Simulation summary

the gas-phase reaction Ru(iPr-fmd)3 → Ru(iPr-fmd)2 + iPr-fmd (iPr-fmd: N,N'-diisopropylformamidinato) was studied in ωB97M-V//PBE0-D3(BJ) (remark: not checked against measurements), where its bond dissociation enthalpy at 298 K equals 279.2 kJ/mol, its Gibbs energy of reaction at 298 K and 1 bar equals 206 kJ/mol, its Gibbs energy of reaction at 500 K and 1 bar equals 156 kJ/mol and its Gibbs energy of reaction at 700 K and 1 bar equals 107 kJ/mol.
A free-standing 2.35 nm diameter [100] nanowire of Al (Fm-3m) (109 atoms per repeat) was studied in RPBE on rescaled r²SCAN geometries, where its density of states at the Fermi level equals 0.457 states/(eV atom).
Within DD-r²SCAN, the As_N–B_Ga center in gallium nitride (in its lowest form at each charge) (remark: not checked against measurements) is found to have a relaxation volume (charge +2, Fermi level at the valence band top) of 8.0 Å³, a relaxation volume (charge +2, Fermi level at the conduction band bottom) of 20.0 Å³, a slope of the formation energy with tensile biaxial strain in the (001) plane (charge +2, Fermi level at the valence band top) of -175 meV/%, a slope of the formation energy with tensile strain under uniaxial stress along [100] (charge +2, Fermi level at the valence band top, minimum over orientations) of -150 meV/% and a slope of the formation energy with tensile strain under uniaxial stress along [100] (charge +2, Fermi level at the valence band top, maximum over orientations) of 18 meV/%.
Within LC-ωPBE-D3(BJ)/SMD//B3LYP-D4, aqueous acid attack by H₃O⁺ on cluster-modeled SiO₂ (Si(OSiH₃)₂F-OSiH₃) with hydrolytic Si-O bond rupture (3 further explicit waters, etchant at 1 mol/L, associative path) (remark: this method missed its lab check; probably too high, as the hydronium must stay beside the bond) is found to have a Gibbs energy of the reactant complex relative to the separated reactants (25 °C) of 37.2 kJ/mol, a Gibbs energy of the first transition state relative to the separated reactants (Si-O forms, 25 °C) of 79.1 kJ/mol, a Gibbs energy of the intermediate relative to the separated reactants (adduct, 25 °C) of 75.8 kJ/mol, a Gibbs energy of the second transition state relative to the separated reactants (Si-O breaks and 2 H transfers, 25 °C) of 102.6 kJ/mol and a Gibbs energy of the product complex relative to the separated reactants (25 °C) of 53.1 kJ/mol.
A Ga atom (neighbours O at 1.80, 1.81 and 1.91 Å; nearest metal Ga at 2.97 Å; 1.84 Å from the defect) with the most spin in its sphere at an O vacancy (charge +1; the missing O was bonded to 1 In and 2 Ga; nearest metals In at 1.7 Å, Ga at 1.8 Å, Ga at 2.3 Å, Ga at 3.2 Å and Ga at 3.6 Å) in low-density a-InGaZnO₄ (ρ = 4.75 g/cm³) was studied in r²SCAN (remark: not checked against measurements; a learned potential made the glass; this method's Ga and In couplings were 30 to 70% too small in two measured radicals; the isotropic part lacks core polarization; this form is never the stable one in HSE06), where its isotropic ⁶⁹Ga hyperfine coupling equals 1186 MHz, its principal ⁶⁹Ga hyperfine value (smallest in size) equals 1131 MHz, its principal ⁶⁹Ga hyperfine value (middle in size) equals 1134 MHz and its principal ⁶⁹Ga hyperfine value (largest in size) equals 1294 MHz.
Within r²SCAN, an In atom (neighbours O at 2.04, 2.14, 2.23 and 2.31 Å; H at 1.86 Å; nearest metal In at 3.13 Å; 1.86 Å from the defect) at an O vacancy holding two H (charge 0; as two H on metals; the missing O was bonded to 3 In and 1 Zn; nearest metals In at 2.0 Å, In at 2.2 Å, In at 2.3 Å, Zn at 3.1 Å and Ga at 3.6 Å) in amorphous In-Ga-Zn oxide (In:Ga:Zn = 2:1:1) (remark: such values missed their lab check, which had only other elements; a learned potential made the glass) is found to have a quadrupole coupling C_Q of ¹¹⁵In of -334 MHz and a field-gradient asymmetry η of 0.28.
A Cl atom (bonded to Si of the surface; one of 2 alike) of reacted MoOCl4 (split into Cl2MoO (on Si) and 2 × Cl (on Si)) on pristine p(2×2)-reconstructed Si(100) with buckled dimers (coverage 0.85 per nm²) was studied in HSE06 ΔSCF on r²SCAN+rVV10 geometries (remark: its lab check passed, but had no case like this; other products may be lower), where its core-level Cl 2p3/2 binding energy (from the vacuum level of the adsorbate-free surface, calibrated to one measured line) equals 203.95 eV.
the gas-phase reaction BCpMe2 → BMe2 + Cp was studied in ωB97M-V//PBE0-D3(BJ) (remark: not checked against measurements), where its bond dissociation enthalpy at 298 K equals 363.9 kJ/mol, its Gibbs energy of reaction at 298 K and 1 bar equals 306 kJ/mol, its Gibbs energy of reaction at 500 K and 1 bar equals 266 kJ/mol and its Gibbs energy of reaction at 700 K and 1 bar equals 227 kJ/mol.